Computed values

With HSE06@PBE, we obtain for Bi3AlO6 (space group Imm2) a calculated band-gap energy of 2.1 eV. Calculations on HfZrVN3 (space group #44) with DFT-PBE yield a mean density of states in a window of roughly ±0.2 eV centred on EF of 0.432 states/eV per atom, a spin polarisation of the electronic states near the Fermi level of 18.06 % and a maximum site-projected spin moment of 1.088 μ_B. Calculations on Pb3SnTi2O9 (space group Cm) (+0.5% uniaxial strain along [010]) with r²SCAN+SOC yield a calculated minimum direct band gap of 2.938 eV. With DFT-PBEsol, we obtain for CdFeTe2 (space group P-4m2) a maximum site-projected spin moment of 3.120 μ_B. Calculations on tetragonal barium metatitanate (space group #99) (+1.8% [110]/[001] shear strain) with GW (G0W0@PBE) (remark: doubtful: the cells may differ in a second way, such as a distortion that only some of them made, so their differences needn't come from the stated change) yield a calculated minimum direct band gap of 4.141 eV. When unstrained BaTiO3 (P4mm) is measured, the smallest direct gap is 3.05 eV (298 K, optical absorption). Calculations on Ta2Si (space group I4/mcm) (+1% biaxial strain in the (100) plane) with DFT (LDA) yield an atomic volume of 16 Å3/atom. With rev-vdW-DF2, we obtain for Hf2WMo3N6 (space group #156) (at 4 GPa) a mean density of states in a window of roughly ±0.4 eV centred on EF of 0.356 states/eV per atom. Calculations on Sr5Al9 (space group #166) ((0001)-plane biaxial strain: +2%, cell clamped out of plane) with PET-OMAD-S (machine-learned potential) yield an elastic strain energy of 6.413 meV/atom and a mean in-plane stress σ∥ (positive = tensile) of 2.053 GPa. Calculations on VMn7C2 (space group #123) with vdW-DF-C09 (remark: doubtful: it includes the strain energy of another functional's geometry) yield a heat of formation of 0.0 eV per atom. With DFT-PBE, we obtain for ordered Ba0.5Sr0.5O (space group #166) (-1.5% (0001) biaxial strain) (remark: doubtful) an ε(0) of 31. With DFT-PBE, we obtain for Sr2LaTaAs4 (space group C2/m) (-0.5% uniaxial strain along [010]) a mean density of states in a window of roughly ±0.2 eV centred on EF of 0.205 states/eV per atom, an elastic strain energy of 0.169 meV/atom and a uniaxial stress σ (positive in tension) of -0.387 GPa. Calculations on Sc2InN3 (space group P-3m1) with DFT (LDA) yield an electron effective mass of 0.53 m_0.